Calculated properties

r2SCAN predicts that yttrium oxide (space group Ia-3) (bixbyite, tensile strain along [100] with the remaining stresses zero) (remark: past the first instability in r2SCAN) has an energy relative to the unstrained structure at 20% tensile strain of 312.3 meV atom⁻¹, an energy relative to the unstrained structure at 20.6% tensile strain of 331.8 meV atom⁻¹, an energy relative to the unstrained structure at 21.2% tensile strain of 352.0 meV atom⁻¹, an energy relative to the unstrained structure at 22.5% tensile strain of 392.0 meV atom⁻¹, an energy relative to the unstrained structure at 23.1% tensile strain of 411.6 meV atom⁻¹ and an energy relative to the unstrained structure at 23.8% tensile strain of 430.3 meV atom⁻¹.
RPBE//r2SCAN+rVV10 predicts that the etch step (*Si)3Si(OH) + HCl(g) → (*Si)2SiCl(OH) + *SiH (HCl breaking the Si-Si back bond) on silicon (111) with a full monolayer of OH, one on each top-layer atom (computational cell spanning 1.15 nm² in the surface plane) (remark: r2SCAN+rVV10 missed its lab check on barriers; a higher saddle may lie on the way; a lower path may exist; the saddle covers only a later part of the step) has a barrier height ΔE‡ above the adsorbed pre-reaction complex of 1.64 eV and a transition state energy E_TS referenced to the free reactants of 1.60 eV.
DD-r2SCAN predicts that N on O's site in hexagonal La2O3 (space group P-3m1) (net spin 0 μB at charge +7 and 1 μB at charge +6, in a metastable form at charge +7) (remark: it has rearranged away from the named sites; a lower electronic state was found; one charge is never the lowest (negative U); an unsure charge correction; such values missed their lab check) has a 0 K emission peak width (FWHM) for capture of a CBM electron by the +7 charge state of 0.52 eV.
r2SCAN predicts that the H–P complex (H_i–P_Si) in α-quartz silica (space group P3_221) (μ_tot(q = 0) = 0 μB, μ_tot(q = -1) = 1 μB) (remark: one charge is never the lowest (negative U); from an extrapolated curve; such values missed their lab check) has a structural relaxation energy of the q = -1 state from the atomic positions of the q = 0 state of 3.28 eV.
TASK on r2SCAN+rVV10 geometries predicts that a shorted capacitor of polar (Pca21) ZrO2 (001) between Mo-ended MoN(0001) electrodes (8 cation planes thick, NiAs-type MoN strained to fit the film, abrupt single-domain model, polarization counted from cubic fluorite) (remark: the same calculation in r2SCAN+rVV10 missed its lab check; the electrode is strained by up to 7.6%; includes any change in the interface's bonding) has a ΔΦ_B for electrons (P away from electrode − P toward electrode) of -0.98 eV.
HSE06 predicts that S on C's site next to a vacancy of Si in 4H-SiC (space group P63mc) (in its lowest form at each charge) (remark: the spin is unsure; not checked against measurements) has a min eig(P_ij), elastic dipole tensor, q = +1, E_F − E_VBM = 0 (positive for expansion) of 8.3 eV, a middle principal elastic dipole moment at charge +1, Fermi level at VBM (sign convention: positive expands the crystal) of 13.1 eV and a highest elastic dipole principal value for the defect with charge +1, Fermi level at the top of the valence band (expansion positive) of 14.6 eV.
PBE0-D3(BJ)//ωB97X-D3(BJ) predicts that the gas-phase protolysis Pt(MeCp)(CH3)2Cl + HCl → Pt(MeCp)(CH3)Cl2 + CH4 (remark: the same calculation in ωB97M-V missed its lab check on activation energies) has an enthalpy change at 298 K from the separated reactants to the singlet activated complex of step 2 of 2 of 122.2 kJ mol⁻¹.
HSE06 predicts that the Zr–Ca complex (Zr_Al–Ca_Al) in α-alumina (charge +1, spin 1/2, about C1 symmetry, nucleus: O with 4 Al at 1.87 to 2.19 Å and 1 O at 2.12 Å, with the most spin) has a ¹⁷O Fermi contact term of -59.6 MHz, an anisotropic ¹⁷O hyperfine coupling constant b (A∥ = a + 2b) of -81.0 MHz, a ¹⁷O C_Q of -8.27 MHz, a η of 0.38, a Voronoi spin population of the atom of 0.490 electrons and a l = 0 projected spin population in the atom's PAW sphere of 0.011 electrons.
TASK gives a Ga vacancy with added H near the interface of amorphous SiO2 on β-Ga2O3(-201) (at a depth of 2.5 Å inside the β-Ga2O3, measured from interface 1) (remark: one site in one model; shallow levels aren't counted; includes a wider rearrangement of the stack) a ground-state charge q at the p-type limit (E_F = VBM) of β-Ga2O3 of 2 e and a most stable charge state q with Fermi level at the conduction-band minimum of β-Ga2O3 of -2 e.
HSE06 + one-dimensional multiphonon theory gives a Re substitutional on W (Re_W) in 2H-tungsten diselenide (μ_tot(q = +1) = 0 μB, μ_tot(q = 0) = 1 μB) (remark: the carrier changes its orbital on the way; other routes probably dominate; such values missed their lab check badly, and real capture can be far faster) a direct MPE hole capture cross section at room temperature (initial charge 0) of 8.8e-24 cm², a direct MPE hole capture cross section at 450 K (initial charge 0) of 2.2e-21 cm², a direct multiphonon hole capture coefficient at room temperature for the defect in charge state 0 of 1.2e-16 cm³/s and an activation energy of the hole capture cross section near 300 K for charge state 0 of 0.38 eV.
PBE0-D3(BJ)/SMD//B3LYP-D4 with no outer waters predicts that the aqueous conversion of [GeCl(OH)(H2O)2] (seesaw, singlet) to [GeCl(OH)] (bent, singlet) (balanced by liquid water) (remark: not checked against measurements) has a ΔG⦵ at 25 °C of 1.0 kJ mol⁻¹.
DLPNO-CCSD(T)/CBS//B3LYP-D4 plus ωB97M-V/SMD solvation with no outer waters gives the conversion of [WO3(H3SiO4)]⁻ and H4SiO4 into [WO2(H3SiO4)2(OH)]⁻ in water (ligand, in any protonation state: silicate) (remark: not checked against measurements, and ωB97M-V/SMD's mean absolute error on binding constants is 9.3 log units) a log K value for the reaction at 25 °C of -2.1.
HSE06 at r2SCAN's lattice gives N on O's site next to Si on In's site in bixbyite In2O3 (space group Ia-3) (charge +4, C1 symmetry) (remark: the defect has a further local mode, which wasn't calculated) an average distance between the defect Si atom and 3 neighboring O atoms of 1.630 Å and an average distance between the defect N atom and 2 neighboring O atoms of 1.439 Å.
PBEsol predicts that the band of the antisymmetric Zn-O stretch of O bonded to two Zn and Zr (one mode per cell) at the reacting site before the step O-ZrCl3* + H2O → O-ZrCl2(OH)* + HCl (earlier: ZrCl4 binds at O-H and loses Cl as HCl) on amorphous InGaZnO4 with 6.9 OH per nm² (1.2 nm² cell) (remark: one small patch, and a learned potential made the glass; other bonds also changed, which the equation doesn't show) has a mean bond distance of the stretching bonds of 1.975 Å.
B3LYP-D4/C-PCM gives the first intermediate in the aqueous cleavage of the Si-N bond of Si(NHSiH3)2(NH2)-NH2 (a cluster model of silicon nitride) by F⁻ with NH4⁺ (3 further explicit waters, etchant at 1 mol/L, its parts already together, associative path; at this point: adduct) a Si–N distance to the leaving group of 1.759 Å, a Si–F distance to the incoming group of 1.745 Å and a ∠(new ligand–central atom–leaving group) of 90 °.
r2SCAN+rVV10 gives P/Fe(100) (single adatom) (remark: this method missed its lab check on barriers) a hopping barrier along the easiest diffusion direction of 1.602 eV.
DD-PBE0 on HSE06 geometries predicts that the Si–C complex (Si_Hf–C_O) in hafnium oxide (space group Pca2_1) (charge -1, spin 1/2, on the O site with 4 Hf at a mean 2.18 Å, about C1 symmetry, nucleus: Si with 3 O at 1.68 to 1.74 Å and 1 C at 1.86 Å, part of the defect, 1.86 Å from the atom with the most spin) (remark: this charge is never the stable one; the electron may be partly the host's own; the isotropic part lacks core polarization) has a ²⁹Si isotropic hf coupling (A_xx + A_yy + A_zz)/3 of 43.2 MHz and a ²⁹Si anisotropic HFCC A_aniso (A∥ = A_iso + 2A_aniso) of -1.07 MHz.
RPBE//rev-vdW-DF2 gives the reaction SiH3CH3* → SiH2CH3* + H* on Si-terminated IrSi(011) (axes b < a < c) precovered with 4.4 PF3 per nm² (1.57 nm² of surface per periodic cell) (remark: any barrier to entering the layer is left out) an apparent activation barrier, referenced to the gas-phase reactant of 0.99 eV.
r2SCAN gives vacancy-assisted Li migration in ruthenium monosilicide (space group Pm-3m) (substitutional on the Si site, paired with a Si vacancy, chemical potentials limited by the elemental phases or spontaneous vacancy formation, competing compounds neglected) (remark: this method missed its lab check; may not be converged with the cell's size; diffusion in real samples may be far faster) an activation energy of diffusion with equilibrium vacancies, Ru-rich of 2.72 eV and an activation energy of diffusion with equilibrium vacancies, Si-rich of 2.99 eV.
G0W0@r2SCAN + r2SCAN relaxation energies predicts that a Cu substitutional on Al (Cu_Al) in YAG garnet (Wyckoff 16a site, 6-fold coordinated by O, mean neighbour distance 1.92 Å) (remark: less sure for a partly filled d or f shell; the host's gap may be too narrow; a doubtful quasiparticle; not converged with the cell's size; not checked against measurements) has a (2-/-) thermodynamic transition level above the valence band edge of 6.57 eV.
DD-PBE0 on HSE06 geometries predicts that the vacancy–N complex (V_P–N_P) in gallium phosphide (charge 0, spin 1/2, about C1 symmetry, nucleus: P with 4 Ga at 2.35 to 2.45 Å, 2.45 Å from the atom with the most spin) (remark: this charge is never the stable one; the isotropic part lacks core polarization) has an isotropic hfcc a(³¹P) of 149 MHz and an anisotropic part of the ³¹P hyperfine tensor, (A∥ − a_iso)/2 of 18.1 MHz.
ωB97M-V//r2SCAN+rVV10 gives SiH2Cl2 adsorbed on AlN(10-10), with one F on each top Al and one H on each top N (coverage 1.08 per nm², intact) (remark: not checked against measurements; at best metastable, as a reacted form is lower in r2SCAN+rVV10) a ΔE_ads (negative means binding) of -0.53 eV.
rev-vdW-DF2 gives the reaction W(C6H6)* → W(cyclo[CCHCHCHCHCH])* + H* on W(110) a transition-state C–H bond length for the bond being broken of 1.68 Å, a transition-state imaginary-mode wavenumber with immobile slab atoms, sign dropped of 1090 cm⁻¹, a net Bader charge on the adsorbate in the activated complex of -1.48 e and a ΔZPE‡ (forward) of -0.17 eV.
PBEsol gives anatase-type TiO2 doped with 1 Ti-site Sc and 1 O-site Cl per 16 formula units (most stable configuration found, fully relaxed, Pm symmetry, ideal anatase axes, a ≤ b) (remark: not checked against measurements) a lattice parameter a of 3.784 Å, a cell length b of 3.828 Å, a unit-cell dimension c of 9.620 Å, a V per formula unit of 34.84 Å3 and a maximum deviation of the cell angles from 90° of 0.3 °.